CuCd2GaSe4 (Pmn21) was studied in PBEsol, where its formation energy equals -0.49 eV per atom. Within PBEsol, ordered Ta$_{0.75}$Nb$_{0.25}$AsSe (#5) is found to have a formation energy of -0.59 eV per atom.